With DFT-r2SCAN, we obtain for LuPdAl (Pnma) ([001] axis strained uniaxially by +3%) a mean atomic volume of 19.0 A^3/atom.

Calculations on Mn2FeAs (F-43m) (+1% (110) biaxial strain) with BEEF-vdW (remark: doubtful) yield a net magnetic moment μ of 0.75 μB/atom.